With r2SCAN, we obtain for orthorhombic SnGaY₂ [Amm2, #38] a product of resistivity and electron mean free path along the least favourable axis of 52.1 ×10⁻¹⁶ Ω m².
With r2SCAN, we obtain for Ru2TaSn [I4/mmm] a product of resistivity and electron mean free path along the least favourable axis of 53.7 ×10⁻¹⁶ Ω m².
With r2SCAN, we obtain for tetragonal Pd₆Sc₂B [P4/mmm, #123] a product of resistivity and electron mean free path along the least favourable axis of 44.0 ×10⁻¹⁶ Ω m².
Calculations on orthorhombic Cu₂LaSb₂ [Cmcm, #63] with r2SCAN yield a product of resistivity and electron mean free path along the least favourable axis of 153 ×10⁻¹⁶ Ω m².
Calculations on tetragonal Ga₂AgSc₃ [P4/mmm, #123] with r2SCAN yield a product of resistivity and electron mean free path along the least favourable axis of 23.8 ×10⁻¹⁶ Ω m².
Calculations on monoclinic Ir₃Ge₂P₂ [P2₁/c, #14] with r2SCAN yield a product of resistivity and electron mean free path along the least favourable axis of 38.2 ×10⁻¹⁶ Ω m².
With r2SCAN, we obtain for tetragonal NiCo₃La₂P₄ [P4̄m2, #115] a product of resistivity and electron mean free path along the least favourable axis of 103 ×10⁻¹⁶ Ω m².
Calculations on NiAs-type BiRh with r2SCAN yield a product of resistivity and electron mean free path along the least favourable axis of 11.7 ×10⁻¹⁶ Ω m².
With r2SCAN, we obtain for rhombohedral ZnNi₂Sr [R3̄m, #166] a product of resistivity and electron mean free path along the least favourable axis of 31.5 ×10⁻¹⁶ Ω m².
Calculations on orthorhombic MnLaS₃ [Pnma, #62] with r2SCAN yield a product of resistivity and electron mean free path along the least favourable axis of 496 ×10⁻¹⁶ Ω m².
With r2SCAN, we obtain for rhombohedral PtIrRh₂La₆ [R3, #146] a product of resistivity and electron mean free path along the least favourable axis of 28.8 ×10⁻¹⁶ Ω m².
Calculations on hexagonal ThCe₂Si₆ [P6/mmm, #191] with r2SCAN yield a product of resistivity and electron mean free path along the least favourable axis of 28.6 ×10⁻¹⁶ Ω m².
With r2SCAN, we obtain for MgIr3Si7 [R-3c] a product of resistivity and electron mean free path along the least favourable axis of 28.6 ×10⁻¹⁶ Ω m².
Calculations on Sr3Al [Cmcm] with r2SCAN yield a product of resistivity and electron mean free path along the least favourable axis of 85.7 ×10⁻¹⁶ Ω m² and a spin polarization P of the electric current of -25 %.
With r2SCAN+rVV10, we obtain for CuSn2Sb3 [Cc] a product of resistivity and electron mean free path along the least favourable axis of 389 ×10⁻¹⁶ Ω m².
Calculations on trigonal AlCr₈Nb₃ [P3m1, #156] with r2SCAN yield a product of resistivity and electron mean free path along the least favourable axis of 22.4 ×10⁻¹⁶ Ω m² and a spin polarization P of the electric current of -2 %.